Simulation summary

β-silicon nitride, Pd-for-Si substitution (PdSi), -3 charge state, S = 1/2, symmetry close to C1; PBEsol on HSE06 geometries; combined contribution of all nitrogen atoms to the net spin magnetisation: 0.36 electrons; combined contribution of all palladium atoms to the net spin magnetisation: 0.56 electrons; combined contribution of all silicon atoms to the net spin magnetisation: 0.07 electrons